First-principles data

silver copper indium telluride (AgCu3In4Te8) (P1), (1 0 2) facet, top layer 2 Te, then AgCuIn2, from the bulk band edges by HSE06 → electron affinity (EA) 4.22 eV
CaFe3O(PO4)3 (P21/m), (0 0 1) facet, top layer O, then 3 O, from the bulk band edges by HSE06 → electron affinity (EA) 6.01 eV
cubic potassium antimonide, (1 0 0) facet, top layer half a layer of K, then KSb, from the bulk band edges by HSE06 → electron affinity (EA) 0.61 eV; vs lab value: K3Sb (cubic, Fm-3m): electron affinity = 0.9 eV (p-type photocathode)
NpOI (P4/nmm), (0 0 1) facet, top layer I, then Np, from the bulk band edges by r2SCAN+rVV10 → electron affinity (EA) 3.14 eV
Ga2SnO4 (Ama2), (010) surface, ending in 2 Ga over 3 O, from the bulk band edges by HSE06 → electron affinity (EA) 2.65 eV
Ca2Ge7O16 (P-4b2), (110) surface, ending in 4 O over 2 Ge, from the bulk band edges by HSE06 → electron affinity (EA) 4.13 eV
lutetium copper oxide (LuCu2O4) (I41/a), (2 1 1) facet, top layer Cu, then O, from the bulk band edges by r2SCAN → electron affinity (EA) 4.29 eV
K3DyAs2S8 (C2/c), (0 1 0) facet, top layer K (out of KS2), then half a layer of K, 2 S (out of KS2) and 2 As, from the bulk band edges by r2SCAN+rVV10 (remark: 4f levels left out) → electron affinity (EA) 2.65 eV
X2-lutetium oxyorthosilicate, (2 0 -1) facet, top layer O, then O, from the bulk band edges by r2SCAN → electron affinity (EA) 1.73 eV
BiSbTe3 (R3m), (0001) facet, top layer Te, then Bi, from the bulk band edges by HSE06 → electron affinity (EA) 4.48 eV
Ag2CdZn3Ga2S8 (P1), (011) surface, ending in AgS over CdS, from the bulk band edges by r2SCAN → electron affinity (EA) 4.14 eV
luzonite-type In3GaAs4 (P-43m), (110) surface, ending in InGaAs2 over As, from the bulk band edges by r2SCAN+rVV10 → electron affinity (EA) 4.90 eV
Sn2TeSe3 (Pm), (2 0 -1) facet, top layer Sn, then Se, Se, Sn and Te, from the bulk band edges by r2SCAN+rVV10 → electron affinity (EA) 5.16 eV
La3CrWO6S3 (P63/m), (11-20) facet, top layer half a layer of La, then S, from the bulk band edges by r2SCAN → electron affinity (EA) 2.11 eV
Ga2TeSe2 (I41md), (1 0 1) facet, top layer half a layer of Ga, then Te, from the bulk band edges by r2SCAN+rVV10 → electron affinity (EA) 3.71 eV
bismuth copper selenide (BiCuSe2) (Pnma), (0 0 1) facet, top layer Se, then Cu, from the bulk band edges by HSE06 → electron affinity (EA) 4.60 eV
potassium sodium molybdenum fluoride (K2NaMoF6) (Fm-3m), (2 1 0) facet, top layer half a layer of K2F2, then NaMoF4, from the bulk band edges by HSE06 → electron affinity (EA) -0.29 eV
AgInS2 (AIS) (R-3m), (10-14) facet, top layer AgInS2, then AgInS2, from the bulk band edges by HSE06 → electron affinity (EA) 4.66 eV
β-barium hexafluorozirconate, (1 1 1) facet, top layer F (out of BaF2), then F, BaF (out of BaF2) and Zr, from the bulk band edges by HSE06 → electron affinity (EA) 1.51 eV
calcium ferrite-type magnesium aluminum oxide, (0 0 1) facet, top layer O, then O and Mg, from the bulk band edges by HSE06 → electron affinity (EA) 1.28 eV
C9H4MnN2O4 (P21/c), (1 0 -3) facet, top layer O (out of C3ONH), then H (out of COH2), C (out of MnC2ON), CH (out of C2OH), CO (out of C2OH), MnCON (out of MnC2ON), COH (out of COH2), C3ONH, 2 C, C3NH (out of C3ONH) and COH2, from the bulk band edges by HSE06 → electron affinity (EA) 2.99 eV
Li2Cu2TeO6 (C2/m), (0 0 1) facet, top layer half a layer of Li, then 2 O, pattern: 2 of 2 that end so, from the bulk band edges by r2SCAN → electron affinity (EA) 2.72 eV
indium aluminum oxide (InAlO3) (P63/mmc), (10-12) facet, top layer half a layer of O, then AlO, from the bulk band edges by HSE06 → electron affinity (EA) 4.87 eV
CsMgBr3 (cesium magnesium tribromide) (P63/mmc), (10-10) facet, top layer CsBr, then 2 Br, from the bulk band edges by HSE06 → electron affinity (EA) 0.99 eV
Sr3AlO4F (I4/mcm), (1 1 2) facet, top layer half a layer of Sr4O2, then 2 O, from the bulk band edges by r2SCAN → electron affinity (EA) -2.10 eV
BiNiTeO6 (P-31c), (10-12) surface, ending in 2 O over 2 O and NiTe, from the bulk band edges by r2SCAN → electron affinity (EA) 6.04 eV
NiF3 (R-3), (10-11) surface, ending in F over Ni, from the bulk band edges by r2SCAN+U (remark: The electron affinity lies outside the usual range, so it may be wrong) → electron affinity (EA) 8.41 eV
thallium niobium selenide (Tl3NbSe4) (I-43m), (1 1 1) facet, top layer 3 Se, then Tl3Nb and 3 Se, from the bulk band edges by r2SCAN+rVV10 → electron affinity (EA) 3.90 eV
vlodavetsite (Ca2Al(SO4)2ClF2·4H2O), (1 0 1) facet, top layer half a layer of Cl, then H, from the bulk band edges by HSE06 → electron affinity (EA) 1.17 eV
Zn2Sn2As3P (C2), (0 0 1) facet, top layer half a layer of As, then Zn, from the bulk band edges by HSE06 → electron affinity (EA) 3.97 eV
K2FeP2O7 (P-421m), (1 0 0) facet, top layer O, then K, from the bulk band edges by HSE06 → electron affinity (EA) 1.59 eV
Ba2Ag2CoO2Se2 (I4/mmm), (1 0 5) facet, top layer half a layer of O, then Ag, from the bulk band edges by r2SCAN → electron affinity (EA) 3.14 eV